Calculated properties

gaseous 1,3-C4H6, name: 1,3-butadiene
functional: G0W0@ωB97X-D3(BJ)//ωB97X-D3(BJ)
remark: not checked against measurements
binding energy of occupied level 10 (counted from the highest, with levels of like energy grouped): 23.7 eV
binding energy of occupied level 11 (counted from the highest, with levels of like energy grouped): 25.6 eV